First-principles data

GaEt3 adsorbed on Si(100)-(2×1), with one OH and one H on each dimer, and every OH on the same side of the row, coverage 0.85 per nm², intact; RPBE-D3//r2SCAN+rVV10 (remark: not checked against measurements); ΔE_ads (negative means binding) -0.79 eV
Si2H6 on clean W(110), coverage 0.88 per nm², intact; r2SCAN+rVV10 (remark: this method missed its lab check; partly dissociated, with a bond stretched by over 18%; at best metastable, as a reacted form is lower in r2SCAN+rVV10); ΔE_ads (negative means binding) -5.43 eV
IrI3 adsorbed on the Ir (111) facet; rev-vdW-DF2 (remark: this method missed its lab check); binding energy to the surface (negative if bound) -6.18 eV; reaction energy of formation from solid iridium, gaseous HI and gaseous H2 -4.19 eV
AlMe2Cl adsorbed on Ru(0001), with a quarter layer of O in hcp hollows (2×2), coverage 0.99 per nm², intact; rev-vdW-DF2 (remark: not checked against measurements; counts from the monomer, though the vapour can be largely dimers); ΔE_ads (negative means binding) -2.03 eV